{"formula": "tetragonal Be2SSe", "sg": "P-4m2", "case": "8 GPa", "xc": "DFT (r2SCAN)", "relative volume change [%]": -7.546}
{"formula": "cubic MgCu4Zn", "sg": "F-43m", "xc": "DFT (r2SCAN)", "density of states within about 0.2 eV of the Fermi energy [states/eV per atom]": 0.389}
{"formula": "rhombohedral BeCd2ZnTe4", "sg": "R3m", "case": "(0001) plane strained biaxially by +3%, remaining dimensions unchanged", "xc": "DFT-PBEsol", "lowest zone-centre optic mode frequency (negative when imaginary) [cm⁻¹]": 28.08}
{"formula": "tetragonal K2NaOI", "sg": "P4/mmm", "xc": "SevenNet-l3i5 (machine-learned potential)", "single-crystal elastic constant C44 [GPa]": 15.87, "Hill-averaged Poisson ratio": 0.186, "vL (polycrystal) [km/s]": 3.409, "speed of sound (shear waves, polycrystal) [km/s]": 2.117, "Debye temperature from elastic constants [K]": 228.3}
{"formula": "Mo2STe3", "sg": "P-3m1", "case": "-3% biaxial strain in the (0001) plane", "xc": "rVV10", "strain energy [meV per atom]": 23.24, "average in-plane stress (tensile positive) [GPa]": -5.343}
{"formula": "tetragonal CuIn4AlTe8", "sg": "P-42m", "xc": "DFT (r2SCAN)", "volume per atom [Å³/atom]": 34.4}
{"formula": "MgPt6Al", "sg": "P4/mmm", "xc": "hybrid DFT (HSE06)", "computed energy band gap [eV]": 0.00}
{"formula": "tetragonal Ta2NbC2Si", "sg": "I4mm", "xc": "DFT-PBEsol", "single-crystal elastic constant C33 [GPa]": 324.1, "single-crystal elastic constant C44 [GPa]": 63.90, "isotropically averaged Drude plasma energy [eV]": 2.865, "ab-plane unscreened plasma frequency [eV]": 3.482, "unscreened plasma frequency along c [eV]": 0.603, "product of resistivity and electron mean free path, averaged over directions [10⁻¹⁶ Ω m²]": 29.00}
{"formula": "orthorhombic V3Ag", "sg": "Cmmm", "xc": "DFT (r2SCAN)", "compression modulus [GPa]": 167}
{"formula": "tetragonal AgLa2Zn3Al4", "sg": "P-4m2", "xc": "PET-MAD-S 1.6 (machine-learned potential)", "single-crystal elastic constant C44 [GPa]": 53.47, "Hill-averaged Poisson ratio": 0.288, "vL (polycrystal) [km/s]": 4.691, "speed of sound (shear waves, polycrystal) [km/s]": 2.561, "Debye temperature from elastic constants [K]": 313.6}
{"formula": "cubic BaPdF6", "sg": "Fm-3m", "xc": "HSE12s", "computed energy band gap [eV]": 5.31}
{"formula": "MoRh", "sg": "P4/mmm", "xc": "DFT-PBEsol", "density of states within about 0.2 eV of the Fermi energy [states/eV per atom]": 0.513, "mean Fermi velocity ⟨vF⟩ [10⁵ m/s]": 7.322, "Voigt–Reuss–Hill shear modulus [GPa]": 159.9, "VRH-averaged elastic modulus E [GPa]": 406.8, "single-crystal elastic constant C11 [GPa]": 586.0, "single-crystal elastic constant C12 [GPa]": 100.9}
{"formula": "trigonal Zr4Ga2CN", "sg": "P-3m1", "xc": "PET-MAD-S 1.6 (machine-learned potential)", "single-crystal elastic constant C44 [GPa]": 101.8, "Hill-averaged Poisson ratio": 0.203, "vL (polycrystal) [km/s]": 6.221, "speed of sound (shear waves, polycrystal) [km/s]": 3.796, "Debye temperature from elastic constants [K]": 489.6}
{"formula": "monoclinic CsK3Au2Bi2", "sg": "Pm", "xc": "MACE-MPA-0+D3(BJ) (machine-learned potential)", "formation energy per atom [eV per atom]": -0.39}
{"formula": "orthorhombic Pt2Pd", "sg": "Fmmm", "xc": "optB88-vdW", "volume per atom [Å³/atom]": 15.6}
{"formula": "Pb2HgZnS4", "sg": "P3m1", "xc": "AM05", "formation energy per atom [eV per atom]": -0.35}
{"formula": "Ga4AlP3As2", "sg": "R3m", "xc": "DFT (r2SCAN)", "crystal density [g/cm3]": 4.281, "average nearest-neighbor distance ⟨dNN⟩ [angstrom]": 2.381, "lattice parameter a [angstrom]": 3.920, "c-axis lattice parameter [angstrom]": 47.97, "avg. NN distance at the Ga site (4 neighbors) [angstrom]": 2.405}
{"formula": "trigonal HfW2SiC4", "sg": "P3m1", "xc": "HSE12", "volume per atom [Å³/atom]": 12.9}
{"formula": "trigonal RbHgAlF6", "sg": "P312", "xc": "DFT (r2SCAN)", "computed min. direct gap [eV]": 3.870}
{"formula": "In3GaN4", "sg": "I-42m", "xc": "GFN1-xTB (tight binding)", "volume per atom [Å³/atom]": 16.0}
{"formula": "LiBrF2", "sg": "R-3m", "xc": "hybrid DFT (HSE06)", "volume per atom [Å³/atom]": 15.3}
{"formula": "tetragonal Ba3Lu2O6", "sg": "I4/mmm", "xc": "SCAN+rVV10", "computed energy band gap [eV]": 2.72}
{"formula": "Pd4InGaAl4", "sg": "C2/m", "case": "at 3 GPa", "xc": "optB88-vdW", "density of states within about 0.2 eV of the Fermi energy [states/eV per atom]": 0.251}
{"formula": "tetragonal Co2Cu2Al", "sg": "I4/mmm", "xc": "hybrid DFT (HSE06)", "magnetization M [μ_B/atom]": 0.72}